| formula | system | functional | remark | ¹⁷O NMR quadrupolar coupling parameter C_Q [MHz] | η (EFG) |
|---|---|---|---|---|---|
| amorphous form of InGaZnO₄ | O atom (bonded to 2 In and 1 Ga; 2.71 Å from the defect) at an O vacancy (charge +2; the missing O was bonded to 2 In and 1 Zn; nearest metals In at 2.2 Å, Ga at 2.4 Å, Zn at 2.7 Å, Ga at 3.0 Å and In at 3.0 Å) | r2SCAN | such values missed their lab check; a learned potential made the glass | 4.50 | 0.77 |